Compound  Symmetry  Functional  Remark  ω_max(Γ) [cm^-1]
KGdSeS  P2/m  hybrid DFT (HSE06)  without LO-TO splitting  242
WTaSi4C6  P3m1  SevenNet-0 (machine-learned potential)  without LO-TO splitting  814
LaTa2Si2  I4/mmm  PET-OMAD-S (machine-learned potential)  without LO-TO splitting  353
CaScIrPt  Amm2  DFT (r2SCAN)  doubtful: it relaxed to a cell whose proportions differ from the given one's by over 8%; without LO-TO splitting  236